With r2SCAN ΔSCF on r2SCAN+rVV10 geometries, we obtain for a surface Mg atom (bonded to 5 O, and to Cl of the adsorbate; 0.1 Å above the adsorbate-free surface's top heavy atom; one of 3 alike) beside intact adsorbed BCl3 on clean MgO(100) (coverage 0.71 per nm²) (remark: its lab check passed, but had no case like this; a bond of the surface opens) a core-level Mg 2p3/2 binding-energy shift (relative to the substrate's own line) of 0.94 eV, an initial-state part of the Mg 2p3/2 shift (relative to the substrate's own line) of 0.73 eV and a final-state (screening) part of the Mg 2p3/2 shift (relative to the substrate's own line) of 0.21 eV.